compound  symmetry  system  method  result
tetragonal ordered Ta$_{0.5}$Nb$_{0.5}$C  #123  -  LDA  density of states within about 0.4 eV of the Fermi level 0.324 states/eV per atom; energy of mixing from TaC and NbC in the Fm-3m structure -3.135 meV/atom
AgCu2Al2  R3m  -  PBE  density of states within about 0.4 eV of the Fermi level 0.318 states/eV per atom
TiPt2Se6  P-3m1  neutral Pt-on-Ti antisite, 36-atom cell  PBE+D3(BJ)  density of states within about 0.4 eV of the Fermi level 0.275 states/eV per atom
PbSiGe2  P-4m2  -  r²SCAN  density of states within about 0.4 eV of the Fermi level 0.076 states/eV per atom
LiCaMg2  P4/mmm  -  PBE  density of states within about 0.4 eV of the Fermi level 0.618 states/eV per atom
ZrAl3-type TlPd$_3$  #139  neutral Tl-on-Pd antisite (TlPd) (site 3 of 3), 32-atom supercell  r2SCAN+D3(BJ)-ATM  density of states within about 0.4 eV of the Fermi level 0.340 states/eV per atom
monoclinic NiCoSi$_2$  #4  neutral Si vacancy (VSi) (next to 4 Co, 3 Ni and 6 Si), 32-atom supercell  PBE  density of states within about 0.4 eV of the Fermi level 0.351 states/eV per atom
SrLi  Pm-3m  -  PBEsol  density of states within about 0.4 eV of the Fermi level 0.957 states/eV per atom; Drude plasma energy (mean over directions) 4.649 eV; resistivity times mean free path, ρλ (mean over directions) 12.50 10⁻¹⁶ Ω m²; energy of mixing from Sr and Li in the Im-3m structure 20.85 meV/atom